DFT results

When a vanadium-on-W substitution in Mo$_2$W$_2$TaN$_5$ (space group P$\bar{6}$m2) (1 in 8) is calculated with MACE-MPA-0 (machine-learned potential), the energy of substitution is -1.44 eV.